| crystal | case | functional | result |
|---|---|---|---|
| diamond cubic silicon | interstitial Mn atom, charge 0, spin 3/2, about C3v symmetry, nucleus: Si with 4 Si at 2.32 to 2.38 Å and 1 Mn at 2.48 Å, 2.48 Å from the atom with the most spin | hybrid DFT (HSE06) | spin density integrated over the atom's Voronoi cell 0.020 electrons; spin-up minus spin-down s occupation in the atom's PAW sphere -0.002 electrons; p contribution to the site's PAW-sphere spin magnetisation 0.013 electrons |
| 4H-silicon carbide | Ga-on-Si substitution, 4H polytype, charge 0, spin 1/2, on the hexagonal site of Si, about C1 symmetry, nucleus: Si with 4 C at 1.85 to 1.89 Å, 1.85 Å from the atom with the most spin | DD-PBE0 on HSE06 geometries | spin density integrated over the atom's Voronoi cell 0.001 electrons |